{"compound": "In-Ga-O in the amorphous phase (In:Ga at. ratio 1:5)", "system": "Ga atom (neighbours O at 1.82, 1.84 and 1.87 Å; H at 1.58 Å; nearest metal Ga at 3.02 Å; 1.58 Å from the defect) at an O vacancy holding one H (charge +1; as H on metal; the missing O was bonded to 3 Ga; nearest metals Ga at 1.5 Å, Ga at 1.9 Å, Ga at 3.4 Å, Ga at 3.6 Å and Ga at 3.6 Å)", "method": "r2SCAN", "remark": "not checked against measurements; a learned potential made the glass; includes a lasting rearrangement of the glass; without the cell's charged background, about 0.2 eV higher per unit of positive charge; with the core hole its sign may differ", "ΔE_B(Ga 1s, initial state) with respect to the pristine-film Ga average [eV]": 0.43, "change in the atom's initial-state Ga 1s binding energy on introducing the defect [eV]": 0.07}
{"compound": "amorphous mixed oxide of indium, gallium and zinc in the atomic proportions 3:1:1", "system": "Ga atom (bonded to 4 O; 3.85 Å from the defect) at an O vacancy with one H 2.2 Å away (charge -1; as H on metal; the missing O was bonded to 4 In; the metals nearest to the vacant site are In at 1.8 Å, In at 2.0 Å, In at 2.4 Å, In at 2.6 Å and In at 3.7 Å)", "method": "r2SCAN", "remark": "not checked against measurements; a learned potential made the glass; it may ionize in a larger cell; metals trap two of the electrons, and in HSE06 such forms are almost never as stable as charge +1; without the cell's charged background, about 0.2 eV higher per unit of positive charge; with the core hole its sign may differ", "ΔE_B(Ga 1s, initial state) with respect to the pristine-film Ga average [eV]": 0.38, "change in the atom's initial-state Ga 1s binding energy on introducing the defect [eV]": 0.01}
{"compound": "amorphous In-Ga oxide (In:Ga = 1:1)", "system": "Ga atom (with a share of the trapped electrons; neighbours O at 1.86, 1.88 and 2.13 Å; nearest metal Ga at 2.58 Å; 1.56 Å from the defect) at an O vacancy holding one H (charge -1; as H on metal; the missing O was bonded to 1 In and 2 Ga; nearest metals Ga at 1.6 Å, Ga at 1.6 Å, In at 2.3 Å, In at 3.4 Å and Ga at 3.6 Å)", "method": "r2SCAN", "remark": "not checked against measurements; a learned potential made the glass; metals trap two of the electrons, and in HSE06 such forms are almost never as stable as charge +1; without the cell's charged background, about 0.2 eV higher per unit of positive charge; with the core hole its sign may differ", "ΔE_B(Ga 1s, initial state) with respect to the pristine-film Ga average [eV]": 0.18, "change in the atom's initial-state Ga 1s binding energy on introducing the defect [eV]": -0.05}
{"compound": "amorphous In-Ga-Zn oxide (In:Ga:Zn = 2:1:2)", "system": "Ga atom (bonded to 4 O; 3.86 Å from the defect) at interstitial H (charge -1; as a hydroxyl; nearest metals Ga at 2.3 Å, Zn at 2.4 Å, In at 2.9 Å, Zn at 3.1 Å and In at 3.3 Å)", "method": "r2SCAN", "remark": "not checked against measurements; a learned potential made the glass; the structure isn't a minimum in HSE06; metals trap two of the electrons, and in HSE06 such forms are almost never as stable as charge +1; includes a lasting rearrangement of the glass; without the cell's charged background, about 0.2 eV higher per unit of positive charge; with the core hole its sign may differ", "ΔE_B(Ga 1s, initial state) with respect to the pristine-film Ga average [eV]": -0.07, "change in the atom's initial-state Ga 1s binding energy on introducing the defect [eV]": -0.27}
{"compound": "amorphous In-Ga oxide (In:Ga = 1:2)", "system": "Ga atom (bonded to 4 O; 2.95 Å from the defect) at an O vacancy (charge 0; the missing O was bonded to 3 In and 1 Ga; nearest metals In at 1.7 Å, Ga at 2.1 Å, In at 2.3 Å, In at 2.4 Å and Ga at 3.0 Å)", "method": "r2SCAN", "remark": "not checked against measurements; a learned potential made the glass; with the core hole its sign may differ", "ΔE_B(Ga 1s, initial state) with respect to the pristine-film Ga average [eV]": 0.25, "change in the atom's initial-state Ga 1s binding energy on introducing the defect [eV]": 0.14}
{"compound": "amorphous Ga-Zn oxide (Ga:Zn = 5:1)", "system": "Ga atom (neighbours O at 1.83, 1.87, 1.97, 1.99 and 2.03 Å; nearest metal Ga at 2.92 Å; 2.38 Å from the defect) at interstitial H (charge +1; as a hydroxyl; nearest metals Ga at 2.3 Å, Ga at 2.4 Å, Ga at 2.5 Å, Ga at 2.6 Å and Ga at 3.4 Å)", "method": "r2SCAN", "remark": "not checked against measurements; a learned potential made the glass; includes a lasting rearrangement of the glass; without the cell's charged background, about 0.2 eV higher per unit of positive charge; with the core hole its sign may differ", "ΔE_B(Ga 1s, initial state) with respect to the pristine-film Ga average [eV]": 0.12, "change in the atom's initial-state Ga 1s binding energy on introducing the defect [eV]": 0.24}
{"compound": "amorphous mixed oxide of indium, gallium and zinc in the atomic proportions 1:3:2", "system": "Ga atom (bonded to 4 O; 3.81 Å from the defect) at an O vacancy holding one H (charge -1; as H on metal; the missing O was bonded to 2 Ga and 1 Zn; nearest metals Ga at 1.6 Å, Zn at 1.7 Å, Ga at 1.9 Å, Ga at 2.9 Å and Zn at 3.4 Å)", "method": "r2SCAN", "remark": "not checked against measurements; a learned potential made the glass; it may ionize in a larger cell; metals trap two of the electrons, and in HSE06 such forms are almost never as stable as charge +1; without the cell's charged background, about 0.2 eV higher per unit of positive charge; with the core hole its sign may differ", "ΔE_B(Ga 1s, initial state) with respect to the pristine-film Ga average [eV]": -0.14, "change in the atom's initial-state Ga 1s binding energy on introducing the defect [eV]": -0.10}
{"compound": "amorphous mixed oxide of indium, gallium and zinc in the atomic proportions 3:2:1", "system": "Ga atom (bonded to 4 O; 3.30 Å from the defect) at interstitial H (charge -1; as a hydroxyl; nearest metals Ga at 2.6 Å, Ga at 2.6 Å, In at 2.6 Å, Ga at 2.6 Å and In at 2.7 Å)", "method": "r2SCAN", "remark": "not checked against measurements; a learned potential made the glass; it may ionize in a larger cell; metals trap two of the electrons, and in HSE06 such forms are almost never as stable as charge +1; without the cell's charged background, about 0.2 eV higher per unit of positive charge; with the core hole its sign may differ", "ΔE_B(Ga 1s, initial state) with respect to the pristine-film Ga average [eV]": 0.29, "change in the atom's initial-state Ga 1s binding energy on introducing the defect [eV]": 0.02}
{"compound": "amorphous Ga2O3", "system": "Ga atom (with a share of the trapped electrons; neighbours O at 1.87, 1.91 and 1.91 Å; nearest metal Ga at 2.49 Å; 1.65 Å from the defect) at an O vacancy holding one H (charge -1; as H on metal; the missing O was bonded to 3 Ga; nearest metals Ga at 1.4 Å, Ga at 1.7 Å, Ga at 2.1 Å, Ga at 3.1 Å and Ga at 3.5 Å)", "method": "r2SCAN", "remark": "not checked against measurements; a learned potential made the glass; metals trap two of the electrons; without the cell's charged background, about 0.2 eV higher per unit of positive charge; with the core hole its sign may differ", "ΔE_B(Ga 1s, initial state) with respect to the pristine-film Ga average [eV]": -0.27, "change in the atom's initial-state Ga 1s binding energy on introducing the defect [eV]": -0.13}
{"compound": "amorphous In-Ga oxide (In:Ga = 2:1)", "system": "Ga atom (bonded to 4 O; to 5 O without the defect; 2.65 Å from the defect) at interstitial H (charge -1; as H on metal; nearest metals In at 1.8 Å, In at 2.0 Å, Ga at 2.7 Å, In at 3.5 Å and In at 3.6 Å)", "method": "r2SCAN", "remark": "not checked against measurements; a learned potential made the glass; usually not the lowest form at this charge; includes a lasting rearrangement of the glass; without the cell's charged background, about 0.2 eV higher per unit of positive charge; with the core hole its sign may differ", "ΔE_B(Ga 1s, initial state) with respect to the pristine-film Ga average [eV]": 0.09, "change in the atom's initial-state Ga 1s binding energy on introducing the defect [eV]": -0.42}
{"compound": "underdense amorphous InGaZnO4 of density 4.75 g/cm³", "system": "Ga atom (bonded to 4 O; 2.08 Å from the defect) at an O vacancy (charge +2; the missing O was bonded to 2 In and 1 Ga; nearest metals Ga at 2.1 Å, In at 2.3 Å, In at 3.2 Å, In at 3.2 Å and Zn at 4.0 Å)", "method": "r2SCAN", "remark": "not checked against measurements; a learned potential made the glass; includes a lasting rearrangement of the glass; without the cell's charged background, about 0.2 eV higher per unit of positive charge; with the core hole its sign may differ", "ΔE_B(Ga 1s, initial state) with respect to the pristine-film Ga average [eV]": 0.31, "change in the atom's initial-state Ga 1s binding energy on introducing the defect [eV]": 0.24}
{"compound": "Ga-Zn-O in the amorphous phase (Ga:Zn at. ratio 1:1)", "system": "Ga atom (bonded to 4 O; 3.89 Å from the defect) at interstitial H (charge +1; as a hydroxyl; nearest metals Ga at 2.4 Å, Zn at 2.5 Å, Ga at 2.6 Å, Zn at 3.1 Å and Zn at 3.1 Å)", "method": "r2SCAN", "remark": "not checked against measurements; a learned potential made the glass; includes a lasting rearrangement of the glass; without the cell's charged background, about 0.2 eV higher per unit of positive charge; with the core hole its sign may differ", "ΔE_B(Ga 1s, initial state) with respect to the pristine-film Ga average [eV]": 0.06, "change in the atom's initial-state Ga 1s binding energy on introducing the defect [eV]": 0.09}
{"compound": "amorphous mixed oxide of indium, gallium and zinc in the atomic proportions 2:3:1", "system": "Ga atom (bonded to 5 O; 3.94 Å from the defect) at an O vacancy (charge +2; the missing O was bonded to 2 In, 1 Ga and 1 Zn; nearest metals In at 2.0 Å, Zn at 2.0 Å, In at 2.4 Å, Ga at 2.6 Å and Ga at 3.6 Å)", "method": "r2SCAN", "remark": "not checked against measurements; a learned potential made the glass; without the cell's charged background, about 0.2 eV higher per unit of positive charge; with the core hole its sign may differ", "ΔE_B(Ga 1s, initial state) with respect to the pristine-film Ga average [eV]": 0.24, "change in the atom's initial-state Ga 1s binding energy on introducing the defect [eV]": 0.15}
{"compound": "amorphous mixed oxide of indium, gallium and zinc in the atomic proportions 2:1:3", "system": "Ga atom (bonded to 5 O; 3.62 Å from the defect) at an O vacancy (charge 0; the missing O was bonded to 1 In and 2 Zn; nearest metals Zn at 1.2 Å, In at 1.8 Å, Zn at 2.5 Å, Zn at 3.3 Å and Zn at 3.3 Å)", "method": "r2SCAN", "remark": "not checked against measurements; a learned potential made the glass; with the core hole its sign may differ", "ΔE_B(Ga 1s, initial state) with respect to the pristine-film Ga average [eV]": 0.24, "change in the atom's initial-state Ga 1s binding energy on introducing the defect [eV]": 0.07}
{"compound": "amorphous mixed oxide of indium, gallium and zinc in the atomic proportions 1:4:1", "system": "Ga atom (bonded to 4 O; 3.54 Å from the defect) at an O vacancy holding one H (charge -1; as H on metal; the missing O was bonded to 3 Ga; nearest metals Ga at 1.7 Å, Ga at 1.7 Å, Ga at 1.7 Å, Ga at 3.5 Å and Ga at 3.7 Å)", "method": "r2SCAN", "remark": "not checked against measurements; a learned potential made the glass; metals trap two of the electrons, and in HSE06 such forms are almost never as stable as charge +1; without the cell's charged background, about 0.2 eV higher per unit of positive charge; with the core hole its sign may differ", "ΔE_B(Ga 1s, initial state) with respect to the pristine-film Ga average [eV]": -0.35, "change in the atom's initial-state Ga 1s binding energy on introducing the defect [eV]": -0.26}
{"compound": "Ga-Zn-O in the amorphous phase (Ga:Zn at. ratio 2:1)", "system": "Ga atom (bonded to 4 O; 3.70 Å from the defect) at an O vacancy holding one H (charge -1; as H on metal; the missing O was bonded to 3 Ga; nearest metals Ga at 1.6 Å, Ga at 1.7 Å, Ga at 2.2 Å, Zn at 3.3 Å and Ga at 3.5 Å)", "method": "r2SCAN", "remark": "not checked against measurements; a learned potential made the glass; metals trap two of the electrons; without the cell's charged background, about 0.2 eV higher per unit of positive charge; with the core hole its sign may differ", "ΔE_B(Ga 1s, initial state) with respect to the pristine-film Ga average [eV]": 0.13, "change in the atom's initial-state Ga 1s binding energy on introducing the defect [eV]": -0.02}
{"compound": "Ga-Zn-O in the amorphous phase (Ga:Zn at. ratio 1:5)", "system": "Ga atom (bonded to 5 O; to 4 O without the defect; 2.63 Å from the defect) at interstitial H (charge -1; as a hydroxyl; nearest metals Zn at 2.4 Å, Zn at 2.4 Å, Zn at 2.5 Å, Ga at 2.6 Å and Zn at 2.8 Å)", "method": "r2SCAN", "remark": "not checked against measurements; a learned potential made the glass; metals trap two of the electrons, and in HSE06 such forms are almost never as stable as charge +1; without the cell's charged background, about 0.2 eV higher per unit of positive charge; with the core hole its sign may differ", "ΔE_B(Ga 1s, initial state) with respect to the pristine-film Ga average [eV]": 0.30, "change in the atom's initial-state Ga 1s binding energy on introducing the defect [eV]": -0.16}
{"compound": "amorphous Ga-Zn oxide (Ga:Zn = 1:2)", "system": "Ga atom (with a share of the trapped electrons; neighbours O at 1.89, 1.96 and 1.97 Å; nearest metal Zn at 2.41 Å; 5.71 Å from the defect) at interstitial H (charge -1; as a hydroxyl; nearest metals Zn at 2.2 Å, Zn at 2.4 Å, Zn at 2.4 Å, Zn at 2.5 Å and Zn at 2.6 Å)", "method": "r2SCAN", "remark": "not checked against measurements; a learned potential made the glass; metals trap two of the electrons, and in HSE06 such forms are almost never as stable as charge +1; includes a lasting rearrangement of the glass; without the cell's charged background, about 0.2 eV higher per unit of positive charge; with the core hole its sign may differ", "ΔE_B(Ga 1s, initial state) with respect to the pristine-film Ga average [eV]": -0.06, "change in the atom's initial-state Ga 1s binding energy on introducing the defect [eV]": -0.55}
{"compound": "amorphous mixed oxide of indium, gallium and zinc in the atomic proportions 1:3:6", "system": "Ga atom (bonded to 4 O; to 5 O without the defect; 3.86 Å from the defect) at an O vacancy (charge +2; the missing O was bonded to 2 Ga and 1 Zn; nearest metals Ga at 1.6 Å, Ga at 2.0 Å, Zn at 2.4 Å, Ga at 3.3 Å and Zn at 3.3 Å)", "method": "r2SCAN", "remark": "not checked against measurements; a learned potential made the glass; includes a lasting rearrangement of the glass; without the cell's charged background, about 0.2 eV higher per unit of positive charge; with the core hole its sign may differ", "ΔE_B(Ga 1s, initial state) with respect to the pristine-film Ga average [eV]": 0.33, "change in the atom's initial-state Ga 1s binding energy on introducing the defect [eV]": 0.42}
{"compound": "amorphous mixed oxide of indium, gallium and zinc in the atomic proportions 2:1:1", "system": "Ga atom (bonded to 4 O and 1 H; to 5 O without the defect; 1.70 Å from the defect) at an O vacancy holding two H (charge 0; as two H on metals; the missing O was bonded to 1 In, 2 Ga and 1 Zn; nearest metals Ga at 1.7 Å, Zn at 1.8 Å, In at 2.2 Å, Ga at 3.1 Å and In at 3.7 Å)", "method": "r2SCAN", "remark": "not checked against measurements; a learned potential made the glass; with the core hole its sign may differ", "ΔE_B(Ga 1s, initial state) with respect to the pristine-film Ga average [eV]": 0.42, "change in the atom's initial-state Ga 1s binding energy on introducing the defect [eV]": -0.01}